Within r2SCAN with spin–orbit coupling, C32H30Mn2N2O10 [P-1] is found to have a magnetocrystalline anisotropy energy per unit volume of 0.012 MJ/m³ and a magnetocrystalline anisotropy energy of 0.026 meV per magnetic atom.